Computed values

Within r2SCAN+rVV10, a single tungsten adatom on ruthenium (0001) subjected to 3% in-plane biaxial compression is found to have a minimum adatom–Ru distance at the TS of the lowest-barrier hop of 2.26 Å, a Δz from the clean surface's topmost atom, at the saddle point of the hop with the lowest activation energy of 1.82 Å, a Bader charge at the saddle point of the lowest-barrier hop of 0.49 e and an adatom spin moment magnitude (Hirshfeld) at the lowest-barrier hopping saddle point of 0.00 μB.